Calculated properties

With r²SCAN, we obtain for Pu2H4Se (No. 166) an electron mass (in the ab plane) of 3.2 m_e and an electron mass (along c) of 12 m_e. Calculations on C5H11CuN3O3 (No. 2) with r2SCAN+rVV10 yield an electron mass (at 19° from [1−10]) of 46 m_e. Calculations on Cs4AuBr2Cl (No. 10) with r2SCAN+rVV10 yield an electron mass (along [101]) of 0.48 m_e, an electron mass (along b) of 0.55 m_e and an electron mass (along [10−1]) of 3.1 m_e. Calculations on CmTaO4 (C2/c) with r²SCAN yield an electron mass (at 15° from c) of 1.7 m_e, an electron mass (along b) of 2.8 m_e and an electron mass (at 15° from the normal to the bc plane) of 3.0 m_e. With r²SCAN, we obtain for Ga5As2PS3 (Pmm2) an electron mass (along a) of 0.16 m_e, an electron mass (along c) of 0.22 m_e and an electron mass (along b) of 0.26 m_e. Calculations on BaCuAs (No. 187) with r2SCAN+rVV10 yield an electron mass (in the ab plane) of 1.6 m_e and an electron mass (along c) of 2.2 m_e. With r²SCAN, we obtain for Na2OsO5(O2) (No. 4) an electron mass (at 14° from [101]) of 5.1 m_e, an electron mass (along b) of 11 m_e and an electron mass (at 16° from [10−1]) of 33 m_e. With r2SCAN+rVV10, we obtain for C12H13ClO (No. 9) an electron mass (at 3° from c) of 3.5 m_e, an electron mass (at 3° from the normal to the bc plane) of 9.3 m_e and an electron mass (along b) of 9.5 m_e. Calculations on Cs2Li2CdF6 (No. 12) with r²SCAN yield an electron mass (at 4° from the normal to the ab plane) of 0.52 m_e, an electron mass (along b) of 0.62 m_e and an electron mass (at 4° from a) of 0.64 m_e. Calculations on FrTcF8 (No. 129) with r²SCAN yield an electron mass (along c) of 4.2 m_e. With r²SCAN, we obtain for Ra3Ta2O8 (R-3m) an electron mass (in the ab plane) of 0.35 m_e and an electron mass (along c) of 0.49 m_e. Calculations on La2Fe2S5 (No. 36) with r²SCAN yield an electron mass (along a) of 1.4 m_e, an electron mass (along b) of 12 m_e and an electron mass (along c) of 42 m_e.